DFT results

At the MPB, on r²SCAN with the gap of HSE06 level, Li₂HfNbIrPtGa₂ [R3m, No. 160] (gap: HSE06, wavelength: 1550, height: 310) shows a min. pitch of two adjacent waveguides operating at 1550 nm of 777 nm.
At the MPB, on r²SCAN with the gap of HSE06 level, AgGeAsSe₃ [Cc, No. 9] shows a min. pitch of two adjacent waveguides operating at 1550 nm of 964 nm.
According to MPB, on r²SCAN+rVV10 with the gap of HSE06, W₃MoB₄Se₁₁S [P3̄m1, No. 164] has a min. pitch of two adjacent waveguides operating at 1550 nm of 1017 nm.
According to MPB, on r²SCAN with the gap of HSE06, SnGe7B24 [Cm] has a min. pitch of two adjacent waveguides operating at 1550 nm of 1059 nm.
According to MPB, on r²SCAN+rVV10 with the gap of HSE06, GaSiSe [R3̄m, No. 166] has a min. pitch of two adjacent waveguides operating at 1550 nm of 1270 nm.
According to MPB, on r²SCAN with the gap of HSE06, LiTaIrGa [F-43m] has a min. pitch of two adjacent waveguides operating at 1550 nm of 773 nm.
According to MPB, on r²SCAN with the gap of HSE06, LiBeSb [P63mc] has a min. pitch of two adjacent waveguides operating at 1550 nm of 1007 nm.
According to MPB, on r²SCAN with the gap of HSE06, IrBeB3 [Pmn21] has a min. pitch of two adjacent waveguides operating at 1550 nm of 968 nm.
At the MPB, on r²SCAN+rVV10 with the gap of HSE06 level, Cd₄Te₃Se [P4̄3m, No. 215] shows a min. pitch of two adjacent waveguides operating at 1550 nm of 1447 nm.
According to MPB, on r²SCAN+rVV10 with the gap of HSE06, HgW2Se4 [P-3m1] has a min. pitch of two adjacent waveguides operating at 1550 nm of 772 nm.